Simulation summary

Task: estimate the DFT-PBEsol result for Sn2GeSi2 in R3m ((0001)-plane biaxial strain: +2%).
Answer: a-axis length 4.277 angstrom, lattice constant c 50.97 angstrom, crystal density 4.518 g/cm^3, avg. NN distance r_NN 2.552 angstrom, shortest Ge–neighbor distance in the first coordination shell 2.396 angstrom and first-shell Ge bond distance (max.) 2.659 angstrom

Q: What does DFT (r2SCAN) give for GaTaO4 in I41/amd (remark: doubtful)?
A: The hole conductivity effective mass (directional harmonic mean) is 0.956 m0.